Calculated properties

scheelite calcium tungstate, absolute temperature 600 K
functional: DFT (r2SCAN)
cubic-to-harmonic force ratio in percent at classical thermal displacements: 20
four-phonon share of heat-carrying phonon scattering in per cent: 11
coherence contribution to lattice thermal conductivity in percent: 29

CuV2O6 (space group P-1)
functional: DFT (r2SCAN)
linear strain along a (%) per 1% increase in volume: 0.12
percentage b-axis strain at 1% volumetric strain: 0.35
percentage change in lattice constant c for a volume change of 1%: 0.17